Simulation summary

With SevenNet-l3i5 (machine-learned potential), we obtain for Sn3SSe2 in Cmmm (+1.2% shear strain between [100] and [001]) an energy relative to the unstrained cell of 0.148 meV/atom and a shear stress of 0.147 GPa.
Calculations on ZrMoO$_5$ in Pm (+1% biaxial strain in (010), no Poisson relaxation) with CHGNet 0.3.0+D3(BJ) (machine-learned potential) yield an energy relative to the unstrained cell of 2.275 meV/atom and a mean in-plane stress, positive in tension of 2.470 GPa.